Computed values

- CdNi₄O₈ in R3̄m, #166: r2SCAN net magnetic moment μ 0.00 μB per atom
- Sc(SH)S in Cmc2₁, #36: HSE06 calculated minimum direct band gap 2.77 eV
- Cs2Hg3Se4 in Ibam, (011) surface: r2SCAN+rVV10 surface energy 0.30 J/m^2
- YAgSnSb in P4/nmm, #129, (103)-oriented surface: r2SCAN surface energy 0.77 J/m^2
- Cs₅AsS₄Cl₂ in Amm2, #38, (010)-oriented surface: r2SCAN (remark: perhaps lowered by a distortion) surface energy 0.19 J/m^2
- NaAg₄F₅ in I4/m, #87: r2SCAN+rVV10 net magnetic moment μ 0.00 μB per atom
- ditellurium pentoxide in P2₁, #4: HSE06 calculated Eg 3.29 eV
- HfZr2Mn9 in P3m1, (10-10) surface: RPBE (remark: on the HfMn2 side of (10−10), nearest to Mn) activation barrier Ea for dissociating gaseous N₂ on the surface, calculated with the RPBE functional 0.04 eV